Task: estimate the RPBE//r2SCAN+rVV10 result for the reaction Ru(chd)(CO)3 → Ru(chd)(CO)2* + CO (neutral ligand's displacement; chd = 1,3-cyclohexadiene) on hydroxylated α-Al2O3(0001), with 15.3 bridging OH per nm² (1.37 nm² cell) (remark: not checked against measurements; a higher saddle may lie on the way; a lower path may exist; the path ends above the lowest product, and the step's own rise may be far lower; the saddle may be that of another motion).
Answer: max(E$_j$ − E$_i$) over all states i and later states j of the reaction path, including the desorbed state 2.67 eV

Task: estimate the RPBE//r2SCAN+rVV10 result for the reaction O-H* + O-BCl2* → (O)2BCl* + HCl (later ligand exchange; following O-H* + BCl3 → O-BCl2* + HCl; the grafted B is bonded to two O of the surface) on hydroxylated monoclinic HfO2(001), with 7.6 bridging OH per nm² (1.06 nm² cell) (remark: r2SCAN+rVV10 missed its lab check on barriers; a lower path may exist; the path ends above the lowest product, and the step's own rise may be far lower; the products lie above the transition state; the saddle covers only part of the step).
Answer: overall barrier E$_b$ (biggest climb from any state to a downstream state, up to and including desorption) 0.82 eV

Q: What does RPBE on rescaled rev-vdW-DF2 geometries give for N out-diffusion at Sc-terminated ScSi(010) (axes c < a < b, 1.7 N atoms/nm², from its most stable site 2.15 to 4.3 Å deep to that up to 2.15 Å deep) (remark: not checked against measurements; run without spin, though it may be magnetic)?
A: The E$_a$ (overall, without ZPE) is 0.96 eV.

Q: What does HSE06-D3(BJ)//r2SCAN+rVV10 give for the etch step (*N)2(*NH)SiF + HF(g) + NH3(g) → (*N)(*NH)SiF2 + *NH + NH3(g) (HF breaking the Si-N back bond (to *N), with NH3 as the proton's relay) on β-Si$_3$N$_4$(0001) terminated with 6.0 NH$_2$/nm² and 6.0 NH/nm² (cell area 1.50 nm²) (remark: r2SCAN+rVV10 missed its lab check on barriers; a better way to the gas may need less; a higher saddle may lie on the way; the saddle covers only a later part of the step)?
A: The largest cumulative energy rise from any state to a later one on the reaction and desorption pathway is 1.32 eV.